Calculated properties

Rh(CH2CHCH2)(CO) adsorbed on the Rh(100) surface | rev-vdW-DF2 | carbon–oxygen bond length in the adsorbate 1.18 angstrom